Simulation summary

According to DFT-PBE, mawbyite (H$_{2}$PbFe$_{2}$As$_{2}$O$_{10}$) (remark: doubtful) has a D(E) averaged from about 0.4 eV below to about 0.4 eV above E$_{F}$ of 0.265 states/eV per atom. At the GFN1-xTB (tight binding) level, MoTiS$_{4}$ (P$\bar{3}$m1, no. 164) (+3% biaxial strain in the (0001) plane, other dimensions held) (remark: doubtful: it relaxed to a cell whose proportions differ from the given one's by over 8%) shows a D(E) averaged from about 0.4 eV below to about 0.4 eV above E$_{F}$ of 0.500 states/eV per atom, a total energy per atom referenced to zero strain of 17.53 meV per atom and an average of the two in-plane principal stresses (tension taken as positive) of 4.898 GPa. At the DFT-PBEsol level, Ni3AgN (P4/mmm) (at the lattice parameters of Mn3AgN) shows a D(E) averaged from about 0.4 eV below to about 0.4 eV above E$_{F}$ of 1.008 states/eV per atom. According to rev-vdW-DF2, NbW3S2Se6 (P3m1) (+3.6% biaxial strain in the (0001) plane) has a D(E) averaged from about 0.4 eV below to about 0.4 eV above E$_{F}$ of 0.234 states/eV per atom, a total energy per atom referenced to zero strain of 33.82 meV per atom and an average of the two in-plane principal stresses (tension taken as positive) of 7.228 GPa. At the PW91 level, HfNbAlC (P-6m2) shows a D(E) averaged from about 0.4 eV below to about 0.4 eV above E$_{F}$ of 0.325 states/eV per atom. At the DFT-PBE level, NaLaPd$_{10}$ (P6/mmm, no. 191) shows a D(E) averaged from about 0.4 eV below to about 0.4 eV above E$_{F}$ of 0.833 states/eV per atom. At the DFT-PBE level, HfSn$_{3}$Se$_{8}$ (I$\bar{4}$2m, no. 121) shows a D(E) averaged from about 0.4 eV below to about 0.4 eV above E$_{F}$ of 0.277 states/eV per atom. According to DFT-r2SCAN, NbMoAl$_{10}$ (R$\bar{3}$, no. 148) (-2% uniaxial strain along [0001]) has a D(E) averaged from about 0.4 eV below to about 0.4 eV above E$_{F}$ of 0.191 states/eV per atom. According to DFT (LDA), SnZnTe$_{2}$ (I4/mcm, no. 140) has a D(E) averaged from about 0.4 eV below to about 0.4 eV above E$_{F}$ of 0.471 states/eV per atom. At the DFT-PBEsol level, β-BiPd (-1.6% biaxial strain in the (100) plane) shows a D(E) averaged from about 0.4 eV below to about 0.4 eV above E$_{F}$ of 0.447 states/eV per atom, a total energy per atom referenced to zero strain of 2.735 meV per atom and an average of the two in-plane principal stresses (tension taken as positive) of -1.298 GPa. At the DFT-r2SCAN level, HfTi$_{2}$VO$_{8}$ (Cmmm, no. 65) (remark: doubtful) shows a D(E) averaged from about 0.4 eV below to about 0.4 eV above E$_{F}$ of 0.229 states/eV per atom and a DOS spin polarization near E$_{F}$ of 99.67 %. At the GFN1-xTB (tight binding) level, WS$_{2}$ (Pa$\bar{3}$, no. 205) (at 3 GPa) shows a D(E) averaged from about 0.4 eV below to about 0.4 eV above E$_{F}$ of 1.210 states/eV per atom and an enthalpy relative to the R3m phase of 463.0 meV per atom. At the LAK level, TaNbMoSi6 (P2221) (P2221 order with 0% unlike pairs) shows a D(E) averaged from about 0.4 eV below to about 0.4 eV above E$_{F}$ of 0.259 states/eV per atom. At the PW91 level, WMoZn$_{12}$ (R$\bar{3}$m, no. 166) (remark: doubtful) shows a D(E) averaged from about 0.4 eV below to about 0.4 eV above E$_{F}$ of 0.375 states/eV per atom and a DOS spin polarization near E$_{F}$ of -15.47 %. According to PW91, TaNbC (P3m1, no. 156) (+1.5% uniaxial strain along [0001]) has a D(E) averaged from about 0.4 eV below to about 0.4 eV above E$_{F}$ of 0.373 states/eV per atom. According to PBE+D3(BJ), MoVS$_{4}$ (P$\bar{3}$m1, no. 164) has a D(E) averaged from about 0.4 eV below to about 0.4 eV above E$_{F}$ of 0.275 states/eV per atom, a DOS spin polarization near E$_{F}$ of -18.00 % and a maximum site-projected spin moment of 0.716 μ_B.